DFT results

tetragonal Al$_2$Te$_5$ (I4/m) by r2SCAN+D3(BJ) => volume 31.5 Å³/atom
monoclinic InAl$_3$P$_3$As (Pm) by mBEEF => volume 22.2 Å³/atom